Simulation summary

crystal; symmetry; case; method; remark; A_iso(¹¹⁵In) [MHz]; anisotropic ¹¹⁵In hyperfine interaction constant b (A∥ = a + 2b) [MHz]
cubic indium oxide; -; cadmium atom occupying an indium lattice site, charge +1, spin 1, on the In site with 6 O at a mean 2.19 Å, about C2 symmetry, nucleus: In with 6 O at 2.13 to 2.22 Å, 4.33 Å from the atom with the most spin, mean of 2 alike; HSE06; "a lower, rearranged state exists; the isotropic part lacks core polarization"; -24.4; 0.55
indium phosphide (InP); -; gallium atom occupying a phosphorus lattice site, charge 0, spin 1, about C3v symmetry, nucleus: In with 3 P at 2.54 to 2.57 Å and 1 Ga at 2.69 Å, 2.69 Å from the atom with the most spin, mean of 3 alike; HSE06; "the ground state is unsure; the isotropic part lacks core polarization"; 283; 46.5
IGZO (InGaZnO4); P2/m, no. 10; complex formed by the zinc vacancy and a tungsten atom occupying an indium lattice site, Ga and Zn ordered in rows, charge 0, spin 1/2, on the In site with 6 O at a mean 2.19 Å, about C1 symmetry, nucleus: In with 6 O at 2.14 to 2.24 Å, 3.34 Å from the atom with the most spin; r²SCAN on HSE06 geometries; "sensitive to the k-mesh; the isotropic part lacks core polarization"; 325; 3.95